Simulation summary

Q: What does r2SCAN with HSE06 band edges give for the silver vacancy (V_Ag) in copper silver sulfide in Cmcm?
A: The (0/−1) thermodynamic transition level above the valence band edge is 0.04 eV and the (0/−1) thermodynamic transition level below the conduction band edge is 0.98 eV.

Q: What does HSE06 give for the carbon–nitrogen complex (C_O–N_O) in β-gallium sesquioxide in C2/m?
A: The (+3/+1) thermodynamic transition level above the valence band edge is 2.41 eV, the (+3/+1) thermodynamic transition level below the conduction band edge is 1.77 eV, the (+1/−1) thermodynamic transition level above the valence band edge is 2.70 eV and the (+1/−1) thermodynamic transition level below the conduction band edge is 1.48 eV.

Q: What does r2SCAN+rVV10 give for a configurationally random alloy of Cd0.625Fe0.375Se in P63mc?
A: The formation energy from the elements is -0.53 eV/atom.

Q: What does r2SCAN give for the (011) face of Ba2 Co1 Cu2 O7 Y1 in Pmmm (O termination above CuO and, on the other side, CuO termination above Ba)?
A: The average surface energy is 1.08 J m⁻² and the tensile surface stress averaged over both faces and all in-plane directions is 1.6 N/m.

Task: estimate the r2SCAN+rVV10 result for Br6 Pu1 Sr2 in C2/m.
Answer: exfoliation energy per unit area 9.7 meV/Å², exfoliation energy E_exf 56 meV/atom and interlayer binding energy for an energetically more favourable stacking 10.7 meV/Å²

Task: estimate the r2SCAN result for the (12-30) face of Al1 Gd3 Mn1 S7 in P63 (2 S termination above S).
Answer: occupied surface-state level above the bulk VBM 0.73 eV, lowest empty surface level below the bottom of the conduction band 0.16 eV and half the trace of the surface stress tensor (tensile positive) -0.1 N/m

Q: What does r2SCAN+rVV10 give for Sr5Ag2N in Fmmm?
A: The exfoliation energy per unit area is 43.0 meV/Å², the exfoliation energy E_exf is 215 meV/atom, the interlayer binding energy for an energetically more favourable stacking is 43.2 meV/Å², the Fermi-level DOS of the isolated layer is 0.68 per eV per atom and the single-layer work function Φ is 2.74 eV.

Task: estimate the r2SCAN result for the (100) face of beryllium monoxide in P42/mnm (BeO termination above BeO, from the bulk band edges).
Answer: E_vac − E_CBM -0.61 eV
When BeO (P63mc) is measured, the electron affinity is 1.5 eV.